bare cubic TaN(100), distorted, P atom (bonded to N and 2 Ta of the surface) of reacted PCl3 (split into P (on N and Ta) and 3 × Cl (on Ta)), coverage 0.65 per nm² by RPBE ΔSCF on r²SCAN+rVV10 geometries (remark: its lab check passed, but had no case like this; the thin slab distorts; the surface is metastable, as it has a lower form; the slab is probably too thin, so it may be 0.4 eV off; other products may be lower) → P 2p3/2 BE (vs. EF, one-point calibration to experiment) 129.03 eV